Computed values

Task: estimate the MACE-MPA-0 (machine-learned potential) result for YCu2Ga2 in I4/mmm.
Answer: Voigt–Reuss–Hill shear modulus 36.41 GPa, Young's modulus (Voigt–Reuss–Hill average) 96.17 GPa, elastic stiffness coefficient c11 117.6 GPa, elastic stiffness coefficient c12 64.92 GPa, elastic stiffness coefficient c13 78.34 GPa and elastic stiffness coefficient c33 130.8 GPa

Q: What does PBEsol give for AuBaGe in P6_3/mmc?
A: The ρ × λ parallel to the c axis is 51.63 10⁻¹⁶ Ω m².

Q: What does optB86b-vdW give for MgAgInSn in P3m1?
A: The V/N is 24.6 Å³ per atom.

Q: What does WC give for Al4PtSn in P4/mmm (at the lattice parameters of PtAl4Ge)?
A: The density of states N(E) averaged over approximately EF ± 0.2 eV is 0.224 states/eV per atom.

Task: estimate the HSE06 result for Hg4MgS4Se in R3m.
Answer: calculated E_gap 0.74 eV

Q: What does PBEsol give for Al2Cu3Ti in P4/mmm?
A: The net spin moment is 0.12 μ_B/atom.

Task: estimate the r2SCAN result for InGa2AlP2N2 in Pmm2.
Answer: V/N 16.4 Å³ per atom

Q: What does PBEsol give for BIn2P3 in Imm2?
A: The Voigt–Reuss–Hill shear modulus is 46.57 GPa, the Young's modulus (Voigt–Reuss–Hill average) is 118.2 GPa, the polycrystalline Poisson's ratio ν (Hill average) is 0.269, the Vickers hardness (empirical model) is 7.033 GPa and the longitudinal acoustic velocity (polycrystalline average) is 5.630 km s⁻¹.